Computed values

Q: What does PBEsol on rescaled r²SCAN geometries give for the Rh-N pair (Rh on Cu's site and interstitial N) in Cu in Fm-3m (108-site supercell, 3.09 Å apart, sharing 3 host neighbours, N beside 6 Cu) (remark: not checked against measurements)?
A: The pair binding energy (positive when binding is favorable) is -0.064 eV.

Task: estimate the DFT-r2SCAN result for the C-Cl pair (interstitial C and Cl on Mo's site) in cubic molybdenum in Im-3m, #229 (108-site supercell, pair distance 3.83 Å, no shared host neighbors, C coordinated to 6 Mo) (remark: not checked against measurements; the interaction reaches far, so further shells and periodic images may matter).
Answer: pair binding energy (positive when binding is favorable) 0.287 eV

Q: What does RPBE on rescaled r²SCAN geometries give for the Al-Cl pair (Al on Ru's site and Cl off-centre on a vacant Ru site) in Ru in P63/mmc (96-site supercell, 3.15 Å apart, on lattice sites 2.65 Å apart, sharing no host neighbours, Cl beside 4 Ru) (remark: the same calculation in r2SCAN missed its lab check on indium's pairs in Cu and Ag; may include binding to the vacancy beside Cl; the interaction reaches far, so further shells and periodic images may matter)?
A: The pair binding energy (positive when binding is favorable) is 0.184 eV.

Q: What does HSE06-D3(BJ) on r²SCAN+rVV10 geometries give for one Cl atom on free-standing graphene with a divacancy whose 4 rim atoms each carry one H (remark: barely checked against measurements)?
A: The adsorption energy E_ads at the most favourable site (referenced to the free atom, positive means bound) is 1.29 eV, the deepest-site binding energy relative to ½ Cl2 (negative if favourable) is 0.03 eV and the ΔE vs a pristine-sheet adatom (deepest site) is -0.61 eV.

Task: estimate the PBEsol on rescaled r²SCAN geometries result for the Mn-O pair (Mn on Co's site and interstitial O) in cubic cobalt metal in Fm-3m, #225 (108 sites, d = 3.98 Å, 1 shared host neighbour, O 6-fold coordinated by Co, parallel magnetic moments) (remark: not checked against measurements).
Answer: pair binding energy (positive when binding is favorable) -0.023 eV

Q: What does DFT-r2SCAN give for the Ru-O pair (Ru on Ir's site and O off-centre on a vacant Ir site) in cubic iridium in Fm-3m, #225 (108-site supercell, pair separation 4.56 Å, lattice-site separation 3.85 Å, no common host neighbors, O coordinated by 3 Ir) (remark: this method missed its lab check on indium's pairs in Cu and Ag; may include binding to the vacancy beside O)?
A: The pair binding energy (positive when binding is favorable) is -0.032 eV.

Q: What does HSE06+rVV10 on r²SCAN+rVV10 geometries give for single Cs atom on freestanding 1H-WSe2 monolayer with two adjacent Se vacancies in the top Se layer (remark: the same calculation in r2SCAN+rVV10 missed its lab check)?
A: The E_ads at the most favorable site, referenced to the isolated atom, positive for binding is 2.77 eV, the transition-state energy relative to the isolated atom, for passage through the sheet is 6.83 eV, the ΔE at the most stable site, relative to an adatom on the defect-free sheet is -1.35 eV and the energy at the top of the pass-through path measured from the adatom state on the pristine monolayer is 8.24 eV.

Q: What does RPBE on r²SCAN+rVV10 geometries give for Cd adatom on a free-standing 1H-MoSe2 monolayer with two neighbouring V_Se2 column vacancies, top and bottom Se missing in each (remark: the same calculation in r2SCAN+rVV10 missed its lab check)?
A: The E_ads at the most favorable site, referenced to the isolated atom, positive for binding is 0.07 eV, the transition-state energy relative to the isolated atom, for passage through the sheet is 0.13 eV, the ΔE at the most stable site, relative to an adatom on the defect-free sheet is -0.23 eV and the energy at the top of the pass-through path measured from the adatom state on the pristine monolayer is -0.03 eV.